* Ag1 Sb1 Sn2 (space group R3m): HSE06 atomic volume 26.9 Å^3/atom
* Ag1 Co1 Ir1 Ni1 (space group Pmm2), in the CoNiAgCu lattice: r²SCAN lowest q = 0 optical phonon frequency ν_opt (minus sign if imaginary) 95.48 1/cm